Calculated properties

B3LYP-D4/C-PCM gives the second transition state in the aqueous cleavage of the Zr-O bond of Zr(OH)3-OZr(OH)3 (a cluster model of ZrO2) by H2SO4 (3 further explicit waters, etchant at 1 mol/L, its parts already together, a path on which the metal first binds the new group; at this point: H transfer) a Zr-O bond distance (bond to the leaving group) of 2.084 Å and an imaginary frequency magnitude of 815 cm⁻¹.
B3LYP-D4/C-PCM predicts that the first intermediate in the aqueous cleavage of the Zr-O bond of Zr(OH)F2-OZr(OH)3 (a cluster model of ZrO2) by HF with H3O⁺ (3 further explicit waters, etchant at 1 mol/L, its parts already together, a path on which the metal first binds the new group; at this point: with the bond whole and a new group other than water on the metal) has a Zr-O bond distance (bond to the leaving group) of 1.955 Å.
B3LYP-D4/C-PCM predicts that TS3 for Zr–O bond cleavage in Zr(OH)3-OZr(OH)3 (ZrO2 cluster model) by aqueous HF2⁻ (3 further explicit waters, etchant at 1 mol/L, a path on which the metal first binds the new group; at this point: Zr-O forms and Zr-O breaks) has a Zr-O bond distance (bond to the leaving group) of 3.011 Å, an imaginary frequency magnitude of 88 cm⁻¹, an incipient Zr–O bond length of 2.386 Å and an angle between the forming bond and the leaving-group bond of 54 degrees.
B3LYP-D4/C-PCM gives transition state 3 in the aqueous-phase Zr–O scission of the ZrO2 model cluster Zr(OH)3-OZr(OH)3 by H3PO4 (no further explicit waters, etchant at 1 mol/L, a path on which the metal first binds the new group; at this point: H transfer) a Zr-O bond distance (bond to the leaving group) of 2.129 Å and an imaginary frequency magnitude of 456 cm⁻¹.
ωB97X-D3(BJ) gives the gas-phase protonolysis Zr(N(CH3)2)4 + CH3OH → Zr(N(CH3)2)3(CH3O) + HN(CH3)2 a distance between the newly bonded Zr and O atoms in the first product of 1.95 Å, a BO_Mayer(Zr–O) of the new bond in product 1 of 0.83, a net atomic charge of Zr in the first product by Hirshfeld partitioning of 0.70 e, a r(H–N) for the bond formed in the second product of 1.01 Å and a BO_Mayer(H–N) of the new bond in product 2 of 0.98.